Simulation summary

With r2SCAN + T-matrix and Boltzmann transport, we obtain for the point defect Fe$_{i}$ in corundum-type Ga$_{2}$O$_{3}$ (charge +2, 4 unpaired electrons, no free-carrier scattering, 1e20 defects/cm³, averaged over directions) (remark: this method missed its lab check on dopants that give free carriers; the defect's scattering is probably a little low; leaves out scattering by the defect's spin or reorientation) a decrease in the lattice contribution to the thermal conductivity at 300 K of 24 % and a thermal resistivity increment ΔW (300 K) of 19 m K/kW.